r²SCAN predicts that a (001)-oriented surface of Ca2AuSi2 (C2/m) (outermost layer CaSi, subsurface CaSi and, on the other side, outermost layer Au, subsurface Ca) has a surface energy γ̄ (mean of top and bottom surfaces) of 0.91 J m⁻² and an average isotropic surface stress (positive = tensile) of 0.3 N/m.
r²SCAN gives a (001)-oriented surface of LaAu3In4 (P4/mmm) (outermost layer 2 In, subsurface Au and, on the other side, outermost layer Au, subsurface 2 In) a surface energy γ̄ (mean of top and bottom surfaces) of 1.11 J m⁻² and an average isotropic surface stress (positive = tensile) of 0.5 N/m.
r²SCAN gives a (010)-oriented surface of BaCuSi2P3 (P21/m) (outermost layer SiP, subsurface SiP and, on the other side, outermost layer BaCuP, subsurface SiP) a surface energy γ̄ (mean of top and bottom surfaces) of 0.79 J m⁻² and an average isotropic surface stress (positive = tensile) of 0.0 N/m.
r²SCAN predicts that a (103)-oriented surface of LaMnNiGe2 (I-4m2) (outermost layer a half layer of Mn, subsurface Ge and, on the other side, outermost layer a half layer of Mn, subsurface Ni) has a surface energy γ̄ (mean of top and bottom surfaces) of 1.18 J m⁻² and an average isotropic surface stress (positive = tensile) of 1.5 N/m.